Simulation summary

crystal; symmetry; case; functional; result
Sr3W2O9; R-3m; constrained to the Ba3W2O9 lattice; DFT-HSE06; calculated smallest direct gap 3.959 eV
ordered Zn0.5Cd0.25Hg0.25S0.75Se0.25; Amm2; +0.75% (100) biaxial strain; DFT-HSE06; "calculated smallest direct gap 1.493 eV; energy relative to the unstrained cell 0.920 meV/atom; mean in-plane stress, positive in tension 0.833 GPa"
KYS2; R-3m; (11-20)-plane biaxial strain: +2%, cell clamped out of plane; DFT-HSE06; "calculated smallest direct gap 4.101 eV; energy relative to the unstrained cell 6.736 meV/atom; mean in-plane stress, positive in tension 1.989 GPa"
Al6P5As; P-4m2; uniaxial [001] strain of +1.6%; RS-DDH; calculated smallest direct gap 2.239 eV